Computed values

formula & symmetry & case & functional & result \\
\hline
CsTlCl$_{3}$ & Fm-3m & +2% [110] uniaxial strain, lateral dimensions fixed & r²SCAN & harmonic mean of the directional hole effective masses 0.595 m0; strain energy 0.825 meV atom⁻¹; uniaxial stress σ (positive in tension) 0.528 GPa \\
CdS & P63mc & on the lattice of CdSe & r²SCAN & wavenumber of the lowest-lying optical phonon at the Brillouin zone centre (negative if imaginary) 50.29 1/cm \\
HgZn$_{2}$S$_{2}$Se & Imm2 & - & HSE06@PBE & theoretical minimum direct energy gap 1.536 eV \\
HfSSe & - & sheet & GGA-PBE & valence band maximum below the vacuum level 5.82 eV \\